Calculated properties

When the band of the C-H stretch of CH bonded to two C and Ir (4 modes per cell) at the reacting site after the step O-H* + Ir(MeCp)(chd) → O-Ir(chd)* + MeCpH (chd = 1,3-cyclohexadiene) on Q³ α-cristobalite SiO<sub>2</sub>(101) surface (4.9 SiOH nm⁻²) (1.6 nm² cell) is calculated with r2SCAN+rVV10 (remark: the product may have lower forms), the average length of the stretching bonds is 1.086 Å and the axial component of the bond's Cartesian interatomic force constant is 32.1 eV/Å².